Within PBEsol, Li2HgGa2As in P3m1 (using the Li2InGa2As cell parameters) is found to have a density of states within about 0.2 eV of the Fermi level of 0.245 states/eV per atom.

hcp Cd in P63/mmc was studied in r²SCAN, where its density of states within about 0.2 eV of the Fermi level equals 0.240 states/eV per atom and its mean Fermi velocity equals 13.38 10⁵ m/s.

face-centered cubic rhenium was studied in PBEsol, where its density of states within about 0.2 eV of the Fermi level equals 0.863 states/eV per atom, its mean Fermi velocity equals 7.237 10⁵ m/s, its Drude plasma energy (mean over directions) equals 9.405 eV and its resistivity times mean free path, ρλ (mean over directions) equals 4.567 10⁻¹⁶ Ω m².

Within PBEsol, indium in Im-3m is found to have a density of states within about 0.2 eV of the Fermi level of 0.473 states/eV per atom.